First-principles data

Formula	Functional	Product H-Cl distance for the bond that was broken [angstrom]	H–Cl Mayer bond order in the product (broken bond)	Length of the new tantalum–chlorine bond in the reaction product [angstrom]	MBO of the newly formed Ta–Cl bond in the product	Length of the new hydrogen–nitrogen bond in the reaction product [angstrom]	MBO of the newly formed H–N bond in the product
vapor-phase addition of HCl to the tantalum complex Ta((CH3)3CN)(N(CH3)2)3 to form Ta((CH3)3CNH)(N(CH3)2)3Cl	ωB97X-D3(BJ)	2.53	0.00	2.48	0.87	1.01	0.91